Simulation summary

We ran HSE06 hybrid DFT on Al on Si's site next to Ti on Si's site in beta-Si3N4 (P63/m) (charge 0, spin 1/2, about C1 symmetry, nucleus: Si with 4 N at 1.72 to 1.77 Å, 1.77 Å from the atom with the most spin, the higher in isotropic coupling's size of 2 such) (remark: the isotropic part lacks core polarization) and found that its isotropic ²⁹Si hyperfine coupling a is 25.3 MHz and its axial ²⁹Si hyperfine coupling b (A∥ = a + 2b) is 0.17 MHz.

We ran rev-vdW-DF2 on an isolated nickel adatom supported on monolayer hexagonal BN (remark: the same calculation in r2SCAN+rVV10 missed its lab check on metal adatoms; the program warned about an electronic state) and found that its adsorption energy from the free atom (negative if bound) is -1.139 eV.